Calculated properties

Task: estimate the LAK ΔSCF on r2SCAN geometries result for the metal atom (of those within 4 Å) whose 1s level changes most at interstitial H (charge +1) in low-density a-InGaZnO$_{4}$ (ρ = 5.53 g/cm³) (remark: not checked against measurements; a learned potential made the glass; some sites include a lasting rearrangement of the glass).
Answer: 1σ of the Ga 2p CLS (N = 12 sites with Ga as that atom) 0.27 eV and 1σ of the In 3d CLS (N = 12 sites with In as that atom) 0.32 eV